Calculated properties

a-InGaZnO4 obtained at a quenching rate of 3 K ps⁻¹, O atom (bonded to 1 In and 2 Zn; 3.77 Å from the defect) at an O vacancy (charge 0; the missing O was bonded to 1 In, 1 Ga and 2 Zn; nearest metals Zn at 1.7 Å, Ga at 1.8 Å, Zn at 2.3 Å, In at 2.4 Å and Zn at 2.9 Å)
functional: HSE06 on r2SCAN geometries
remark: such values missed their lab check; a learned potential made the glass
¹⁷O quadrupolar coupling constant C_Q: 3.80 MHz